r²SCAN run on Sc2InS [R-3m], neutral vacant indium site, In-rich conditions finished: formation energy = 2.32 eV
r2SCAN+rVV10 run on LiTlZnO3 [C2221] finished: shear modulus = 21 GPa, Young's modulus = 59 GPa
r²SCAN run on Zr3Be2Pb2Si2 [P-3m1] finished: density = 7.39 g/cm³, energy above competing phases = 68 meV/atom, cohesive energy = 4.94 eV/atom, states at Fermi level = 0.28 per eV per atom
r2SCAN+rVV10 run on Si7Se4S10 [Ibam] finished: magnetic moment = 0.00 μB per atom
r2SCAN+rVV10 run on Rb2GeCl4 [Pnma], (100) surface finished: surface energy = 0.25 J/m²
r²SCAN run on TlV4Se4S4 [Cm] finished: shear modulus = 11 GPa, Young's modulus = 29 GPa
r2SCAN+rVV10 run on W3Si4As2 [I4/mmm] finished: magnetic moment = 0.00 μB per atom
HSE run on Sr2MgO2Cl2 [I4/mmm] finished: theoretical band gap = 5.27 eV